Formula & Symmetry & Case & Functional & Result \\
\hline
Mg2Pb2SnS5 & R3m, no. 160 & +2.4% uniaxial strain along [0001], other dimensions held & vdW-DF-C09 & strain energy per atom 4.125 meV per atom; uniaxial stress (tension positive) 2.453 GPa \\
InAlB2N4 & Pm, no. 6 & -2.25% uniaxial strain along [001], other dimensions held & MS1 & strain energy per atom 7.416 meV per atom; uniaxial stress (tension positive) -11.04 GPa \\
Ca2Al2Se5 & P-3m1, no. 164 & +1.5% biaxial strain in the (0001) plane & PBEsol+D3(BJ) & strain energy per atom 3.038 meV per atom; mean in-plane stress (negative in compression) 1.354 GPa \\
InGa3P3Sb & P3m1, no. 156 & -1.6% biaxial strain in the (11-20) plane & LDA & strain energy per atom 5.063 meV per atom; mean in-plane stress (negative in compression) -2.299 GPa \\
LiGaSeS & I212121, no. 24 & +1.5% biaxial strain in the (001) plane & CHGNet 0.3.0 (machine-learned potential) & strain energy per atom 0.671 meV per atom; mean in-plane stress (negative in compression) 0.324 GPa \\
ordered Ge0.5Si0.5C & P-4m2, no. 115 & +2.4% biaxial strain in the (001) plane, other dimensions held & PET-OMAD-S (machine-learned potential) & strain energy per atom 17.60 meV per atom; mean in-plane stress (negative in compression) 10.09 GPa \\
tetragonal barium lead oxide & - & -2% biaxial strain in the (100) plane & r2SCAN & strain energy per atom 8.939 meV per atom; mean in-plane stress (negative in compression) -4.730 GPa \\
Lu3CuO6 & P-1, no. 2 & +3% uniaxial strain along [100] & MACE-MPA-0 (machine-learned potential) & strain energy per atom 5.242 meV per atom; uniaxial stress (tension positive) 4.418 GPa \\